Calculated properties

HfTiMo14 (Cmmm) was studied in r2SCAN meta-GGA, where its interband ε2 (3 eV) equals 23 and its interband ε2 (5 eV) equals 17.